GaN(0001) with three F for every four top Ga atoms, reaction Ga(NMe2)* + F* + HNMe2(g) → Ga(NMe2)2* + HF(g) at a top Ga atom (originally bonded to 3 N and 3 F), cell area 1.40 nm² by RPBE//r²SCAN+rVV10 (remark: not checked against measurements; a state may be metastable; the polar slab has an unscreened field) => reaction energy of the ligand's uptake 1.19 eV
AlN(0001), with three F for every four top Al atoms, reaction Al* + F* + CH3OH(g) → Al(OCH3)* + HF(g) at a top Al atom (originally bonded to 3 N and 3 F), 1.33 nm² cell by HSE06-D3(BJ)//r²SCAN+rVV10 (remark: not checked against measurements; the polar slab has an unscreened field) => reaction energy of the ligand's uptake -0.39 eV
clean (0001)-oriented α-Al$_2$O$_3$ slab, reaction AlCl3* + en(g) → AlCl3(en)* (en = ethylenediamine) at a top Al atom (originally bonded to 3 O), cell area 1.37 nm² by HSE06-D3(BJ)//r²SCAN+rVV10 (remark: not checked against measurements; a state may be metastable) => reaction energy of the ligand's uptake -0.04 eV
amorphous HfOF$_2$ (a-HfOF$_2$), reaction Hf(HCOO)3* + F* + HCOOH(g) → Hf(HCOO)4* + HF(g) at a top Hf atom (originally bonded to 6 F), cell area 1.39 nm² by RPBE//r²SCAN+rVV10 (remark: not checked against measurements; one site of one small amorphous model) => reaction energy of the ligand's uptake 0.80 eV
fluorinated monoclinic HfO2(-111), with 18.3 F per nm², reaction Hf(PMe3)* + PMe3(g) → Hf(PMe3)2* at a top Hf atom (originally bonded to 6 F; already out on the surface, 6.3 Å from its lattice site), in a rebuilt form of the surface, 1.31 nm² cell by HSE06-D3(BJ)//r²SCAN+rVV10 (remark: not checked against measurements; a state may be metastable; the surface has many rebuilt forms, and lower ones may exist; the surface is metastable, as it has a lower form) => reaction energy of the ligand's uptake -1.49 eV
MnCl$_2$(10-14) slab, reaction Mn* + en(g) → Mn(en)* (en = ethylenediamine) at a top Mn atom (originally bonded to 5 Cl), cell area 1.58 nm² by ωB97M-V//r²SCAN+rVV10 (remark: not checked against measurements) => reaction energy of the ligand's uptake -1.86 eV
ZnF2(110), reaction Zn(N2H4)* + N2H4(g) → Zn(N2H4)2* at a top Zn atom (originally bonded to 5 F), 1.65 nm² cell by rev-vdW-DF2//r²SCAN+rVV10 (remark: not checked against measurements; a state may be metastable) => reaction energy of the ligand's uptake -0.72 eV
adsorbate-free NiO(100), reaction NiCl2(py)* + pyridine(g) → NiCl2(py)2* (py = pyridine) at a top Ni atom (originally bonded to 5 O), cell area 1.38 nm² by HSE06-D3(BJ)//r²SCAN+rVV10 (remark: not checked against measurements) => reaction energy of the ligand's uptake -0.53 eV
InF3(01-12), reaction In* + DME(g) → In(DME)* (DME = 1,2-dimethoxyethane) at a top In atom (originally bonded to 6 F), 1.17 nm² cell by r²SCAN+rVV10 (remark: not checked against measurements) => reaction energy of the ligand's uptake -1.42 eV
CdF2(111), reaction Cd(NMe2)* + F* + HNMe2(g) → Cd(NMe2)2* + HF(g) at a top Cd atom (originally bonded to 7 F), 1.50 nm² cell by r²SCAN+rVV10 (remark: not checked against measurements; a state may be metastable) => reaction energy of the ligand's uptake 1.14 eV
(01-12) surface of α-AlF$_3$ at its hexacoordinate site, reaction AlI* + F* + HI(g) → AlI2* + HF(g) at a top Al atom (originally bonded to 6 F), cell area 1.92 nm² by ωB97M-V//r²SCAN+rVV10 (remark: not checked against measurements; a state may be metastable) => reaction energy of the ligand's uptake 1.04 eV
bare (111) facet of bixbyite-structured Sc$_2$O$_3$, reaction Sc(OCH3)* + CH3OH(g) → Sc(OCH3)2* + H* (on O) at a top Sc atom (originally bonded to 5 O), cell area 1.67 nm² by ωB97M-V//r²SCAN+rVV10 (remark: not checked against measurements; a state may be metastable) => reaction energy of the ligand's uptake -1.46 eV
LaCl$_3$(10-10) slab, reaction La(CF3COO)* + Cl* + CF3COOH(g) → La(CF3COO)2* + HCl(g) at a top La atom (originally bonded to 8 Cl), cell area 1.96 nm² by HSE06-D3(BJ)//r²SCAN+rVV10 (remark: not checked against measurements) => reaction energy of the ligand's uptake -0.02 eV
bare h-La$_2$O$_3$(0001) slab, reaction LaCl3(NH3)* + NH3(g) → LaCl3(NH3)2* at a top La atom (originally bonded to 6 O), cell area 1.20 nm² by ωB97M-V//r²SCAN+rVV10 (remark: not checked against measurements; a state may be metastable) => reaction energy of the ligand's uptake -0.50 eV
MgF$_2$(110) slab, reaction Mg(OCH3)* + F* + Si(CH3)3(OCH3)(g) → Mg(OCH3)2* + SiF(CH3)3(g) at a top Mg atom (originally bonded to 5 F), cell area 1.58 nm² by rev-vdW-DF2//r²SCAN+rVV10 (remark: not checked against measurements; a state may be metastable) => reaction energy of the ligand's uptake 0.18 eV
bare anatase TiO$_2$(101), reaction Ti* + Hacnac(g) → Ti(acnac)* + H* (on O) (acnac = 4-iminopent-2-en-2-olate) at a top Ti atom (originally bonded to 5 O), cell area 1.55 nm² by ωB97M-V//r²SCAN+rVV10 (remark: not checked against measurements; a state may be metastable) => reaction energy of the ligand's uptake -1.52 eV